Calculated properties

With rev-vdW-DF2, we obtain for the AuCuSn₂(010) surface (Pnnm) (7.3 Å thick film) a work function Φ of 4.35 eV.
Calculations on a thin film exposing the (311) face of Pd (palladium) (≈10-Å-thick layer) with DFT-LDA yield a computed bandgap of 0.00 eV.